DFT results

At the r²SCAN+rVV10 level, a surface Hf atom (bonded to 7 O; 1.8 Å below the adsorbate-free surface's top heavy atom) beside reacted HBr (split into Br (on Hf) and H (on O)) on hydroxyl-covered monoclinic HfO2(-111) with OH densities of 2.3 nm⁻² (terminal) and 2.3 nm⁻² (bridging) (coverage 0.76 per nm²) (remark: other products may be lower) shows a shortest Hf–O bond of 2.05 Å and a largest bonded Hf–O distance of 2.29 Å.